Simulation summary

BAs (space group F-43m), under a constant hydrostatic pressure of 4 GPa, in tension along [100], other stresses relaxed, stress and strain counted from the hydrostatic state by r2SCAN meta-GGA -> bond distance r_B–As (bond with the largest elongation, ε_tensile = 0%) 2.054 angstrom, bond distance r_B–As (bond with the largest elongation, ε_tensile = 1%) 2.058 angstrom, bond distance r_B–As (bond with the largest elongation, ε_tensile = 2.5%) 2.065 angstrom, bond distance r_B–As (bond with the largest elongation, ε_tensile = 5%) 2.077 angstrom, bond distance r_B–As (bond with the largest elongation, ε_tensile = 7.5%) 2.091 angstrom, bond distance r_B–As (bond with the largest elongation, ε_tensile = 10%) 2.106 angstrom